Calculated properties

| Compound | Symmetry | Functional | DOS at the Fermi level [per eV per atom] |
|---|---|---|---|
| Y3CTe2 | Immm, #71 | r2SCAN+rVV10 | 0.36 |
| Hf3Nb2Sn3 | P63/mcm | r2SCAN meta-GGA | 0.66 |
| Ca2Co4Ge3P | P4mm | r2SCAN meta-GGA | 0.40 |
| AgGaAl2 | C2/c, #15 | r2SCAN meta-GGA | 0.33 |